DFT results

With PBEsol, we obtain for rock-salt hafnium carbide (uniaxial strain ∥ [001]: +3%) a ρλ along the c-axis of 25.38 10⁻¹⁶ Ω m², an E<sub>strain</sub> of 15.38 meV/atom and a uniaxial stress σ (positive in tension) of 12.91 GPa. With PBE, we obtain for B2 PdCu (+2.4% biaxial strain parallel to (001), zero out-of-plane strain) a ρλ along the c-axis of 10.36 10⁻¹⁶ Ω m², an E<sub>strain</sub> of 13.81 meV/atom and a mean in-plane stress σ<sub>∥</sub> (positive = tensile) of 6.598 GPa.